Simulation summary

The initial uptake of trichloro(cyclopentadienyl)hafnium after the inhibitor bis(dimethylamino)dimethylsilane (100 Pa; a full layer wherever it stays) on W(110) (bare) against a-Si3N4 terminated by NH2 at 4.3 per nm² and NH at 4.3 per nm² (p_precursor = 10 Pa) was studied in transition-state theory on rev-vdW-DF2//r2SCAN+rVV10 (no better than guessing on published processes) (remark: this method missed its lab check on sticking probabilities; first steps on ideal surfaces, not a film's selectivity; one patch of a glass that a learned potential made; the limits are for a further step that takes 1 s or no time; the slab has a lower form; this approach missed its lab check on selectivity; uptake on W(110) may be too high), where its lower limit of the common logarithm of the W(110)-to-Si3N4 uptake-rate ratio at 150 °C equals -16.3, its lower limit of the common logarithm of the W(110)-to-Si3N4 uptake-rate ratio at 250 °C equals -12.9, its orders of magnitude by which uptake on W(110) is faster than on Si3N4 at 150 °C, upper limit equals -15.0 and its orders of magnitude by which uptake on W(110) is faster than on Si3N4 at 250 °C, upper limit equals -11.8.